Computed values

We ran DFT-r2SCAN on ordered Si0.5Ge2.5N4 (Pm, No. 6) (under uniaxial strain of +0.75% in the [001] direction) and found that its electron effective mass m* is 0.29 m_e. When Ge1 N8 Pb1 Si4 (Pm, No. 6) is calculated with DFT (LDA), the electron effective mass m* is 0.53 m_e. We ran DFT-PBE on a sheet of GeSe (remark: doubtful) and found that its electron effective mass m* is 0.20 m_e. We ran DFT-PBEsol on ordered LiTa0.5Nb0.5O3 (P4/m, No. 83) and found that its electron effective mass m* is 0.44 m_e. When inverse spinel Mg2SnO4 (Imma, No. 74) (under +3% shear between [010] and [001]) is calculated with DFT-PBE, the electron effective mass m* is 0.30 m_e. We ran DFT (LDA) on ordered Sc0.5In0.25Al0.25N (Pmmm, No. 47) (P = 15 GPa) and found that its electron effective mass m* is 0.23 m_e. When LaYAl2O6 (Imm2) is calculated with AM05, the electron effective mass m* is 0.80 m_e. We ran DFT-PBEsol on the zinc tin oxide ZnSnO3 (Pca2_1, No. 29) and found that its electron effective mass m* is 0.15 m_e. When Ge1 Mg1 N4 Si1 Sn1 (Cm, No. 8) (biaxial ε_∥ = +2%, (001) plane) is calculated with DFT-PBEsol, the electron effective mass m* is 0.61 m_e. When Ge1 O5 W1 (I4mm, No. 107) is calculated with DFT-PBEsol (remark: doubtful), the electron effective mass m* is 1.07 m_e. We ran r²SCAN+D3(BJ)-ATM on Cs4BiTaCl12 (R-3m) (-0.5% biaxial strain in the (0001) plane) (remark: doubtful: the result may have an error that comes from the set-up or the analysis) and found that its electron effective mass m* is 3.80 m_e. When Cd3 S1 Te5 Zn3 (Cm, No. 8) is calculated with DFT (LDA), the electron effective mass m* is 0.08 m_e. We ran DFT-PBE on the barium lead hafnium oxide BaPbHf2O6 (Pmm2, No. 25) (under uniaxial strain of +1.6% in the [001] direction) and found that its electron effective mass m* is 0.96 m_e. We ran DFT-PBEsol on Zn3STe2 (C222) (+1.2% biaxial strain in the (001) plane) and found that its electron effective mass m* is 0.11 m_e. We ran DFT-r2SCAN on Ag5PS4Cl2 (Amm2) (+3% uniaxial strain along [001], other dimensions held) and found that its electron effective mass m* is 0.26 m_e. We ran DFT-r2SCAN on ordered Sn0.5Ge2.5N4 (R-3m, No. 166) (-2.4% (11-20) biaxial strain, out-of-plane dimension fixed) and found that its electron effective mass m* is 0.30 m_e.